First-principles data

Compound  Space group  System  Functional  LTC in the direction of easiest heat flow at 300 K from the phonon Boltzmann equation at the r2SCAN level [W/m·K]  Isotropic average of the lattice thermal conductivity tensor at 300 K without isotopic disorder (phonon Boltzmann equation, r2SCAN meta-GGA) [W/m·K]  Four-phonon contribution to the total scattering rate of heat-carrying phonons at 300 K (BTE, r2SCAN) [%]  Λ_50 at 300 K (phonon BTE, r2SCAN) [nm]  Lattice thermal conductivity along the a axis at 300 K from the Boltzmann transport equation with r2SCAN [W/m·K]  κ_ph(300 K) parallel to b from the Peierls–Boltzmann equation at the r²SCAN level [W/m·K]
Ga4CdON4  R3m, rhombohedral  temperature: 300  r²SCAN  45.28  38.19  8.8  56.9  45.28  45.28
AlGe2Si2As  P3m1  temperature: 300  r²SCAN  97.38  115.48  12.5  557.1  97.38  97.38